B3LYP-D4/C-PCM gives aqueous [B(OH)F2-F]⁻ (prior to attack on the bond marked by the dash) a B-F distance (bond to the leaving group) of 1.420 Å. TASK on r2SCAN+rVV10 geometries predicts that a tetragonal KNbO3(001) film (space group P4mm) between two short-circuited SrO-terminated SrIrO3(001) electrodes (abrupt interfaces, cubic-phase perovskite SrIrO3 strained to match a single-domain, NbO2-terminated film of 17 cation planes) (remark: the same calculation in HSE06 missed its lab check; sensitive to the k-mesh; carriers spilled into the film in r2SCAN+rVV10, so barriers and fields reflect a pinned band edge, not the interface) has an electron barrier (interface that the polarization points away from) of 0.19 eV, an electron barrier (interface that the polarization points toward) of -0.55 eV, a hole barrier (interface that the polarization points away from) of 2.24 eV and a hole barrier (interface that the polarization points toward) of 2.99 eV. ωB97X-D3(BJ) gives gaseous InH2Cl⁺ (doublet, cation of: chlorodihydridoindium) a Hirshfeld charge on the In atom of 0.90 e, a least positive Hirshfeld charge on one H atom of 0.01 e, a most positive Hirshfeld charge on one H atom of 0.15 e, a Hirshfeld charge on the Cl atom of -0.06 e, a Hirshfeld spin population on the In atom of 0.15 and a lowest Hirshfeld spin population on one H atom of 0.03. r2SCAN+rVV10 predicts that Pt(MeCp)Me3 adsorbed on bare amorphous InGaZnO4 (non-dissociative adsorption, θ = 0.86 nm⁻²) (remark: one small patch, and a learned potential made the glass) has a net Bader charge on the adsorbate of 0.15 e and a vacuum level shift on adsorption of -1.07 eV. ωB97M-V/SMD//B3LYP-D4 gives Ge–O bond scission by HF in water for GeH2(GeH3)–OH (a cluster model of Ge) (3 additional explicit water molecules, 1 M etchant, associative mechanism) (remark: this method missed its lab check) an electronic energy of the reactant complex relative to the separated reactants of -32.9 kJ/mol, an electronic energy of the first transition state relative to the separated reactants (Ge-F forms and 4 H transfers) of 11.5 kJ/mol, an electronic energy of the intermediate relative to the separated reactants (adduct) of -48.3 kJ/mol and an electronic energy of the product complex relative to the separated reactants of -48.4 kJ/mol. RPBE predicts that ZrB2 (space group P6/mmm) (AlB2-type structure, in shear on (10-10) along [-12-10], other stresses relaxed) (remark: not checked against measurements) has an engineering shear strain at the peak stress of 19.1 %. DFT-LDA predicts that layered hexagonal GaN alloyed with Sc (50% of the cation sublattice), flat layers imposed (Ga24Sc24N48 SQS supercell, one configuration, coherent with wurtzite (0001) at -1% biaxial strain) (remark: not checked against measurements) has an energy relative to the wurtzite film of 200.4 meV per formula unit. r2SCAN meta-GGA gives antipolar orthorhombic (Pbca) HfO2 with La on 6.25% of the cation sites, Gd on 6.25% of the cation sites and compensating vacancies on 3.12% of the O sites (stress-free, one quasi-random Hf28La2Gd2O62 cell) (remark: not checked against measurements) an energy relative to the polar Pca21 phase of -3.8 meV per formula unit. DD-PBE0 on HSE06 geometries gives Re on Si's site in α-quartz SiO2 (space group P3221) (charge -1, spin 2, about C2 symmetry, nucleus: O with 2 Si at 1.62 to 1.63 Å, 4.28 Å from the atom with the most spin, mean of 2 alike) (remark: the ground state is unsure) an isotropic ¹⁷O hyperfine coupling a of -0.60 MHz, an axial ¹⁷O hyperfine coupling b (A∥ = a + 2b) of -0.29 MHz, a quadrupole coupling eQVzz/h of ¹⁷O of -4.78 MHz and a net spin on the atom (in its Voronoi cell) of 0.005 electrons. ωB97M-V//ωB97X-D3(BJ) predicts that the gas-phase dissociation NiHBr⁺ (rearranged) → NiBr⁺ + H (remark: not checked against measurements; a ground state's spin is unsure) has a dissociation energy at 0 K of 3.12 eV. transition-state theory on PBE0-D3(BJ) predicts that the gas-phase reaction ZrCl3(OiPr) → ZrCl3(OH) + propene (remark: not checked against measurements) has a log10 of the high-pressure rate constant in s⁻¹ (200 °C) of -11.5, a log10 of the high-pressure rate constant in s⁻¹ (300 °C) of -7.1 and a log10 of the high-pressure rate constant in s⁻¹ (400 °C) of -4.0. PBEsol (partly with r2SCAN force constants) + T-matrix and Boltzmann transport predicts that P substituting for Si in 4H-SiC (space group P63mc) (4H, Si(k) site, q = +1, defect concentration 1×10²⁰ cm⁻³, free-carrier scattering neglected, directionally averaged) (remark: the same calculation in r2SCAN missed its lab check on dopants that give free carriers; the defect's scattering is probably a little low) has a reduction of the lattice thermal conductivity at 300 K of 4.0 % and an added thermal resistivity at 300 K of 0.098 m K/kW. r2SCAN meta-GGA gives an In atom (bonded to 6 O at 2.13 to 2.27 Å) (the higher in coupling of 2 such) in amorphous In-Ga-Zn-O (In:Ga:Zn = 5:1:6) (quenched sample no. 1, free of defects) (remark: such values missed their lab check, which had only other elements; a learned potential made the glass) a quadrupole coupling C_Q of ¹¹⁵In of 69 MHz and a field-gradient asymmetry η of 0.44. ωB97M(2)//PBE0-D3(BJ) gives gaseous Ni(dmap)2 (dmap: 1-dimethylamino-2-propoxide) (remark: a ground state's spin is unsure) an energy of the triplet relative to the singlet of 67.7 kJ/mol. DFT (PBEsol) gives polar Pca21 ZrO2 containing 6.25 Y atoms per 100 cation sites and 1.56 compensating vacancies per 100 O sites (dopants successively filling adjacent cation sheets normal to [001]) (no external stress, supercell composition Zr30Y2O63) (remark: not checked against measurements) a Hill bulk modulus of 207 GPa and a Hill shear modulus of 92 GPa. rev-vdW-DF2 predicts that the band of the bend of SiH bonded to Cl and two Si (the higher in wavenumber of 2 such; one mode per cell) at the reacting site before the step Cl* + H* → HCl(g) (with both atoms from the first of two neighbouring top atoms that aren't dimerised (SiH-Cl and GeH-H); each site atom also has an outer H) on otherwise H-covered Si(001)-2×1 (2.4 nm² cell) has a harmonic wavenumber of 737 cm-1.